DFT results

## 3C-SiC (space group F-43m), Ag on Si's site, net spin 3 μB at charge 0 and 2 μB at charge -1
HSE06 results
remark: the spin is unsure; such values missed their lab check
photoluminescence linewidth at 0 K for recombination of a valence-band hole with the defect in charge state -1: 0.32 eV

## MgO, mercury dopant on a magnesium site, net magnetization 2 μB (q = +2), 1 μB (q = +1)
DD-r²SCAN results
remark: such values missed their lab check
emission linewidth at 0 K for electron capture by the +2 charge state: 0.69 eV

## diamond cubic Si (space group Fd-3m), Se on Si's site next to interstitial Ni, net spin 1 μB at charge +1 and 0 μB at charge 0
HISS results
remark: such values missed their lab check
emission linewidth at 0 K for electron capture by the +1 charge state: 0.06 eV
photoluminescence linewidth at 0 K for recombination of a valence-band hole with the defect in charge state 0: 0.07 eV

## HfO₄Zr (space group Pc), carbon dopant on an oxygen site neighboring interstitial hydrogen, O site, CN = 2 Hf + 2 Zr, ⟨d⟩ = 2.19 Å, M = 1 μB (q = -2) and 0 μB (q = -3), metastable geometry for q = -2
r2SCAN results
remark: one charge is never the lowest (negative U); such values missed their lab check
emission linewidth at 0 K for electron capture by the -2 charge state: 0.49 eV